DFT results

[vdW-DF3-opt2] MgBe2Te3 (Cmc21): ΔEf = -0.5 eV/atom
[r2SCAN+rVV10] Ge3TeSe2 (Cm): theoretical E_gap = 0.5 eV
[DD-r2SCANH with spin-orbit coupling] Mg3ZnTe4 (I-42m): theoretical E_gap = 3.3 eV
[DFT-r2SCAN] BaAgP (P63/mmc), (11-24) surface: surface energy per unit area = 0.7 J/m²
[DFT-r2SCAN] Nb4CoSi (P4/mcc), (102) surface, no spin: surface energy per unit area = 2.7 J/m²
[DFT-r2SCAN] ZrTa2B4 (Immm): D_calc = 10.91 g/cc, signed distance to the hull of all other phases (positive above) = 28 meV/atom, cohesive energy = 7.52 eV/atom, density of states at the Fermi level = 0.14 per eV per atom
[DFT-r2SCAN] ScW24Mo7 (Fm-3m), (111) surface: surface energy per unit area = 3.4 J/m²
[r2SCAN+rVV10] Zn2Ni(BC4N4)3(CN)4 (P3m1): magnetic moment per atom = 0.0 μB/atom
[r2SCAN+rVV10] LiSn3Te4 (I4/mmm): incompressibility = 45 GPa
[the study of doping limits (r2SCAN, against HSE06's band edges)] zincblende magnesium selenide: n-type Fermi-level pinning position below the conduction band edge = -0.75 eV, EF − EV at the p-type doping limit = 0.38 eV, larger of the n-type and p-type doping limits = 0.38 eV
[DFT-r2SCAN] ZrNb5C4 (C2/m), interstitial fluorine atom: binding energy of an extra fluorine atom to the host lattice = 2.70 eV, relaxation volume Ω_rel of an interstitial fluorine atom = 3.8 Å3, change in total magnetic moment of the cell on adding one F atom = 0.00 μB
[DFT-r2SCAN] Zr3NiGa3 (C2/m), (20-1) surface, no spin: surface energy per unit area = 1.5 J/m²
[r2SCAN+rVV10] CdGeSbP (Cc): ΔEf = 0.0 eV/atom
[DFT-r2SCAN] VSe2I2 (C2/m), (001) surface: surface energy per unit area = 0.0 J/m²
[DFT-r2SCAN] W2O5 (Cmmm): incompressibility = 250 GPa
[DFT-r2SCAN] Nd2Fe4Co13 (R3m): volume = 13 A^3/atom